Simulation summary

formula	functional	remark	result
the gas-phase ion-pair formation e⁻ + AsS → As⁺ + S⁻ + e⁻	r²SCAN-D4//ωB97X-D3(BJ)	not checked against measurements; an atom's spin-orbit lowering may be too small	thermochemical threshold energy at 0 K 11.95 eV
reaction Ta((CH3)3CN)(N(CH3)2)3(NH)* → Ta((CH3)3CN)(N(CH3)2)3* + NH* on N-terminated ε-TaN(10-11)	r²SCAN+rVV10//rev-vdW-DF2	this method puts whole depositions too far uphill	reaction energy (each species adsorbed separately) -0.56 eV